DFT results

At the Boltzmann equation in PET-MAD, on a structure that the potential relaxed and DFT didn't level, CdGeIn<sub>2</sub>N<sub>4</sub> (space group #121) (temperature: 300, grain: 20) shows a share of the lattice thermal conductivity that is tunnelling between modes at 300 K by the Boltzmann equation in a learned potential of 0.29 %, a share of the heat-carrying phonons' scattering that is by four-phonon collisions at 300 K by the Boltzmann equation in a learned potential of 6.2 %, a free path beyond which half of the heat is carried at 300 K by the Boltzmann equation in a learned potential of 239.6 nm, a lattice thermal conductivity along a at 300 K by the Boltzmann equation in a learned potential of 35.63 W/(m K), a lattice thermal conductivity along b at 300 K by the Boltzmann equation in a learned potential of 35.63 W/(m K) and a lattice thermal conductivity along c at 300 K by the Boltzmann equation in a learned potential of 32.17 W/(m K).